First-principles data

crystal; space group; system; theory; remark; result
ordered Bi₂Se₁.₅Te₁.₅; R3m, no. 160; +2.4% uniaxial strain along [11-20]; BEEF-vdW; -; volume 34.6 Å³/atom
Cs₂LiCoC₆N₆; Fm3̄m, no. 225; -; PET-OMat-S (machine-learned potential); -; volume 18.6 Å³/atom
Rh3Zn2Sb; P-3m1; -0.8% uniaxial strain along [11-20]; PET-MAD-S 1.6 (machine-learned potential); -; "energy relative to the unstrained cell 0.414 meV/atom; uniaxial stress, positive in tension -1.156 GPa"
CeSn; Cmcm, no. 63; on the lattice of CeGa; TM; -; net moment 0.31 μB/atom
HfSTe; F-43m; -; r²SCAN; -; volume 28.3 Å³/atom
Y₄GaScN₆; C2/m, no. 12; -; r²SCAN; -; energy of formation -1.64 eV/atom
YGeSi; Cmcm, no. 63; -; PBEsol; -; energy of formation -0.66 eV/atom
TiMoTaO₆; P3̄1c, no. 163; +1.5% uniaxial strain along [11-20]; PBEsol; -; volume 11.0 Å³/atom
LaCmBr₃Cl₃; P6̄, no. 174; +1.5% uniaxial strain along [11-20]; PBEsol; -; "lattice constant a 7.638 Å; lattice constant c 4.261 Å; density 5.604 g/cm³; mean distance to the nearest neighbour 2.934 Å; shortest distance from La to its first shell of neighbours 2.894 Å; longest distance from La to its first shell of neighbours 3.136 Å"
CsNa₂AgO₂; I4/mmm, no. 139; -; r²SCANh; -; volume 18.9 Å³/atom
GdRhP; I4₁md, no. 109; -; PET-OMat-S (machine-learned potential); -; bulk modulus 119 GPa
C₃Te₂; Cmce, no. 64; at 2 GPa; rev-vdW-DF2; -; density of states within about 0.4 eV of the Fermi level 0.311 states/eV per atom
TiCu₂Al; P4/mmm, no. 123; -; LDA; doubtful: it includes the strain energy of another functional's geometry; energy of formation -0.20 eV/atom
wolframite-type gallium orthotantalate; -; +2% biaxial strain in the (001) plane; r²SCANh; -; calculated smallest direct gap 5.117 eV
Nb2VPt; P42/mmc; spins alternating (001) planes; HSEsol; -; "density of states within about 0.4 eV of the Fermi level 0.554 states/eV per atom; largest spin moment on one atom 1.876 μB; energy relative to the ferromagnetic start -223.2 meV per V atom"
Gd₂AgZn; P4/mmm, no. 123; -2% biaxial strain in the (001) plane; PBEsol; -; "density of states within about 0.2 eV of the Fermi level 0.914 states/eV per atom; mean Fermi velocity 2.730 10⁵ m/s; spin polarisation near the Fermi level 11.99 %; largest spin moment on one atom 7.123 μB; energy relative to the unstrained cell 4.721 meV/atom; mean in-plane stress, positive in tension -1.520 GPa"